Computed values

[optB86b-vdW] 5-layer stack of BN in Ab Ca Ac Ca Ab stacking, sites lettered from the bottom, anions in capitals (remark: not checked against measurements): cell parameter a (kept at the isolated-layer value) = 2.510 Å, E_b per interface = 25.47 meV/Å^2, potential step (top vacuum minus bottom vacuum) = 0.0 mV, P_2D (out of plane, positive upward) = 0.000 pC/m
[optB86b-vdW] 8L WSe₂ (AbA BcB CaC AbA BcB CaC AbA BcB stacking), sites lettered from the bottom, anions in capitals (remark: not checked against measurements): cell parameter a (kept at the isolated-layer value) = 3.297 Å, E_b per interface = 24.88 meV/Å^2, potential step (top vacuum minus bottom vacuum) = -355.2 mV, P_2D (out of plane, positive upward) = -3.145 pC/m